DFT results

Calculations on a (100) slab of IrRh2Zn in I-4m2 (slab thickness = 3.8 Å) with PBEsol yield a work function of 5.01 eV. With HSE06, we obtain for a (001) slab of ZrVSb in I4/mmm (slab thickness = 14.3 Å) a work function of 3.32 eV. Calculations on a (100) slab of LaScRhSi2 in I-4m2 (slab thickness = 6.2 Å) with TASK yield a work function of 3.17 eV. Calculations on a (010) slab of orthorhombic Cu2GeSe3 in Imm2 (slab thickness = 11.7 Å) with LDA yield a work function of 4.82 eV.